Cs3F2Br in P-3m1, (10-10) plane strained biaxially by -4.5%; HSE12+SOC; theoretical minimum direct band gap: 5.848 eV
Sn2Hg2Sr in I4/mmm; rev-vdW-DF2; theoretical E_gap: 0.00 eV